Simulation summary

compound & symmetry & method & volumetric mass density [g cm⁻³] & formation energy ΔE$_{cp}$ relative to the most competing phases [meV per atom] & density of states at the Fermi level [per eV per atom] \\
\hline
Cu1 Pb1 Pr1 & P6$_3$/mmc & r2SCAN & 9.15 & 45 & 0.22 \\